DFT results

r2SCAN predicts that Zr5Co4Ru (P4/mmm, tetragonal) has an EFG V_zz (Ru) of 0.54 ×10²¹ V/m², a quadrupole asymmetry parameter for ruthenium of 0.00, an absolute value of the nuclear quadrupole coupling constant of ruthenium of 5.95 MHz and a highest NQR transition frequency for Ru of 1.79 MHz.

r2SCAN gives SrPdCu2Si (Imm2, orthorhombic) an EFG V_zz (Sr) of -2.26 ×10²¹ V/m², a quadrupole asymmetry parameter for strontium of 0.48, an absolute value of the nuclear quadrupole coupling constant of strontium of 16.6 MHz, a highest NQR transition frequency for Sr of 2.72 MHz, an EFG V_zz (Pd) of 9.49 ×10²¹ V/m² and a quadrupole asymmetry parameter for palladium of 0.25.

r2SCAN+rVV10 predicts that ZnInGaTe3S (P1) has an EFG V_zz (Zn) of -1.52 ×10²¹ V/m², a quadrupole asymmetry parameter for zinc of 0.51, an absolute value of the nuclear quadrupole coupling constant of zinc of 4.48 MHz, a highest NQR transition frequency for Zn of 1.29 MHz, an EFG V_zz (In) of -1.94 ×10²¹ V/m² and a quadrupole asymmetry parameter for indium of 0.48.

r2SCAN predicts that CoSi64 (P-43m, cubic) has an EFG V_zz (Co) of -11.7 ×10²¹ V/m², a quadrupole asymmetry parameter for cobalt of 0.00, an absolute value of the nuclear quadrupole coupling constant of cobalt of 119 MHz and a highest NQR transition frequency for Co of 25.5 MHz.

r2SCAN+rVV10 predicts that Cs2PbBr2F2 (I4/mmm) has an EFG V_zz (Cs) of 2.32 ×10²¹ V/m², a quadrupole asymmetry parameter for cesium of 0.00, an absolute value of the nuclear quadrupole coupling constant of cesium of 0.192 MHz, a highest NQR transition frequency for Cs of 0.041 MHz, an EFG V_zz (Pb) of -15.5 ×10²¹ V/m² and a quadrupole asymmetry parameter for lead of 0.00.

r2SCAN+U predicts that Y2CoGeO6 (P2_1/c, monoclinic) has an EFG V_zz (Y) of -7.73 ×10²¹ V/m², a quadrupole asymmetry parameter for yttrium of 0.37, an EFG V_zz (Co) of 10.8 ×10²¹ V/m², a quadrupole asymmetry parameter for cobalt of 0.27, an absolute value of the nuclear quadrupole coupling constant of cobalt of 109 MHz and a highest NQR transition frequency for Co of 23.3 MHz.

r2SCAN predicts that TaZnGa2 (I-4m2, tetragonal) has an EFG V_zz (Ta) of -9.30 ×10²¹ V/m², a quadrupole asymmetry parameter for tantalum of 0.00, an absolute value of the nuclear quadrupole coupling constant of tantalum of 713 MHz, a highest NQR transition frequency for Ta of 153 MHz, an EFG V_zz (Zn) of -2.82 ×10²¹ V/m² and a quadrupole asymmetry parameter for zinc of 0.00.

r2SCAN predicts that Y2MgInC (P4/mmm, tetragonal) has an EFG V_zz (In) of -3.84 ×10²¹ V/m², a quadrupole asymmetry parameter for indium of 0.00, an absolute value of the nuclear quadrupole coupling constant of indium of 71.7 MHz, a highest NQR transition frequency for In of 12.0 MHz, an EFG V_zz (C) of 2.16 ×10²¹ V/m² and a quadrupole asymmetry parameter for carbon of 0.00.

r2SCAN predicts that SrMg3Zn (P2_1/m, monoclinic) has an EFG V_zz (Sr) of -2.87 ×10²¹ V/m², a quadrupole asymmetry parameter for strontium of 0.45, an absolute value of the nuclear quadrupole coupling constant of strontium of 21.2 MHz, a highest NQR transition frequency for Sr of 3.48 MHz, an EFG V_zz (Zn) of -2.92 ×10²¹ V/m² and a quadrupole asymmetry parameter for zinc of 0.44.

r2SCAN gives FeRhPdPt (I-4m2, tetragonal) an EFG V_zz (Fe) of -1.13 ×10²¹ V/m², a quadrupole asymmetry parameter for iron of 0.00, an EFG V_zz (Rh) of -3.82 ×10²¹ V/m², a quadrupole asymmetry parameter for rhodium of 0.00, an EFG V_zz (Pd) of 1.50 ×10²¹ V/m² and a quadrupole asymmetry parameter for palladium of 0.00.

r2SCAN gives YScSe3 (Pnma, orthorhombic) an EFG V_zz (Y) of -6.53 ×10²¹ V/m², a quadrupole asymmetry parameter for yttrium of 0.61, an EFG V_zz (Sc) of -1.31 ×10²¹ V/m², a quadrupole asymmetry parameter for scandium of 0.84, an absolute value of the nuclear quadrupole coupling constant of scandium of 6.95 MHz and a highest NQR transition frequency for Sc of 1.37 MHz.

r2SCAN+rVV10 gives La2YZrAs4 (P2/m, monoclinic) an EFG V_zz (Y) of 0.87 ×10²¹ V/m², a quadrupole asymmetry parameter for yttrium of 0.75, an EFG V_zz (Zr) of 1.26 ×10²¹ V/m², a quadrupole asymmetry parameter for zirconium of 0.92, an absolute value of the nuclear quadrupole coupling constant of zirconium of 5.38 MHz and a highest NQR transition frequency for Zr of 1.44 MHz.